First-principles data

We ran harmonic transition-state theory on RPBE//rev-vdW-DF2 on the reaction Rh(cod)(Cp)* → Rh(cod)* + (Cp)* on Rh(211) precovered with 7.9 O per nm² (1.78 nm² cell, cod: 1,5-cyclooctadiene) (remark: the surface itself rearranges; the layer rearranges into a higher form than its reference, and a lower one may exist; an adsorbate's ring lies on the surface, and has nearly left its metal; may be too fast, as any rise to the separated fragments isn't counted; the reactant is unbound in this method, so this means little) and found that its log10 of the forward rate constant in s⁻¹ (200 °C) is 13.0, its log10 of the forward rate constant in s⁻¹ (300 °C) is 13.1 and its log10 of the forward rate constant in s⁻¹ (400 °C) is 13.1.